Simulation summary

Ca8Au3Si12 (Amm2) by DFT-r2SCAN → energy of formation -0.62 eV/atom
Li4Ag5CuCd4In10S24 (P-4) by DD-r²SCANH with spin-orbit coupling → computed band gap 2.33 eV